Simulation summary

| crystal | system | theory | result |
|---|---|---|---|
| gaseous RuCpH(CO)2 | - | PBE0-D3(BJ) | shortest center-to-ligand Ru-C distance 1.856 angstrom; longest Ru-C bond length, centre to ligand 2.273 angstrom; R(Ru-H), central atom-ligand 1.588 angstrom; IAO partial charge of the central Ru atom 0.55 e; Q_Bader of the central Ru 0.70 e |
| gaseous Ru(cod)(CO)3⁻ | doublet, rearranged, anion of: tricarbonyl(1,5-cyclooctadiene)ruthenium | ωB97X-D3(BJ) | shortest Ru–C distance 1.867 angstrom |
| gaseous Ru(C6H6)(tmm) | tmm: trimethylenemethane | PBE0-D3(BJ) | d_min(Ru-C), centre to ligand 2.029 angstrom; longest Ru-C bond length from the central atom to a ligand 2.222 angstrom; IAO partial charge of the central Ru atom 0.64 e; atoms-in-molecules (AIM) charge of the central Ru 0.66 e |
| gaseous Ru(CO)2(N2)⁺ | doublet, cation of: dicarbonyl(dinitrogen)ruthenium | ωB97X-D3(BJ) | shortest center-to-ligand Ru-C distance 1.863 angstrom; max. central atom-ligand distance d(Ru-C) 1.928 angstrom; distance between the central Ru atom and a coordinating N atom 2.120 angstrom; angle C-Ru-C 88 degrees; smallest angle between Ru–C and Ru–N bonds at the same Ru atom 93 degrees; maximum C–Ru–N valence angle 179 degrees |
| gaseous Ru(EtCp)Et⁻ | doublet, anion of: ethyl(ethylcyclopentadienyl)ruthenium | ωB97X-D3(BJ) | shortest center-to-ligand Ru-C distance 2.096 angstrom; max. central atom-ligand distance d(Ru-C) 2.254 angstrom; C-Ru-EtCp angle 146 degrees |
| gaseous Ru(CO)3(NMe3)⁺ | doublet, cation of: tricarbonyl(trimethylamine)ruthenium | ωB97X-D3(BJ) | shortest center-to-ligand Ru-C distance 1.923 angstrom; max. central atom-ligand distance d(Ru-C) 1.990 angstrom; Ru–N interatomic distance 2.189 angstrom; smallest ∠(C–Ru–C) 88 degrees; maximum C-Ru-C angle 176 degrees; smallest angle between Ru–C and Ru–N bonds at the same Ru atom 91 degrees |
| gaseous Ru(CO)4(NH3) | name: amminetetracarbonylruthenium | ωB97X-D3(BJ) | shortest center-to-ligand Ru-C distance 1.876 angstrom; max. central atom-ligand distance d(Ru-C) 1.944 angstrom; Ru–N interatomic distance 2.213 angstrom; smallest ∠(C–Ru–C) 91 degrees; maximum C-Ru-C angle 120 degrees; smallest angle between Ru–C and Ru–N bonds at the same Ru atom 89 degrees |